TiVTc2 (space group Fm-3m)
functional: r2SCAN
mass density: 8.66 g/cm³
signed distance to the hull of all other phases (positive above): 6 meV atom⁻¹
cohesive energy per atom: 5.97 eV atom⁻¹
total DOS at the Fermi energy: 0.71 per eV per atom

Rb2TeS4 (space group C2/m)
functional: r²SCAN+rVV10
mass density: 3.52 g/cm³
signed distance to the hull of all other phases (positive above): 0 meV atom⁻¹
cohesive energy per atom: 3.11 eV atom⁻¹

Tb2Dy3S6 (space group C2/m)
functional: r2SCAN
mass density: 6.61 g/cm³
signed distance to the hull of all other phases (positive above): -1 meV atom⁻¹
total DOS at the Fermi energy: 0.35 per eV per atom

Os4Lu3Si13 (space group Pm-3n)
functional: r2SCAN
mass density: 8.27 g/cm³
signed distance to the hull of all other phases (positive above): 113 meV atom⁻¹
cohesive energy per atom: 5.74 eV atom⁻¹
total DOS at the Fermi energy: 0.25 per eV per atom

ZrGe (space group Pnma)
functional: r2SCAN
mass density: 7.23 g/cm³
signed distance to the hull of all other phases (positive above): -27 meV atom⁻¹
cohesive energy per atom: 5.65 eV atom⁻¹
total DOS at the Fermi energy: 0.17 per eV per atom

Fe2MnGa (space group I4/mmm)
functional: r2SCAN
mass density: 7.47 g/cm³
signed distance to the hull of all other phases (positive above): 86 meV atom⁻¹
cohesive energy per atom: 3.90 eV atom⁻¹
total DOS at the Fermi energy: 0.93 per eV per atom

Pt8LaSrB2 (space group P6/mmm)
functional: r2SCAN
mass density: 15.04 g/cm³
signed distance to the hull of all other phases (positive above): -14 meV atom⁻¹
cohesive energy per atom: 6.10 eV atom⁻¹
total DOS at the Fermi energy: 0.29 per eV per atom

Ca2Pt3O8 (space group R-3m)
functional: r2SCAN
mass density: 7.67 g/cm³
signed distance to the hull of all other phases (positive above): -19 meV atom⁻¹
cohesive energy per atom: 4.92 eV atom⁻¹